crystal	space group	method	calculated Eg [eV]
Sr2SnTe3	Immm	HSE06	1.54